DFT results

Compound  Space group  Functional  Result
Na2MnNp2S6  C2/m  DFT-r2SCAN  average Bader charge of Na 0.87 e; average Bader charge of Mn 1.29 e; average Bader charge of Np 2.05 e; average Bader charge of S -1.19 e
Ni12Gd2As7  P-6, #174  DFT-r2SCAN  average Bader charge of Gd 1.58 e; average Bader charge of Ni 0.04 e; average Bader charge of As -0.52 e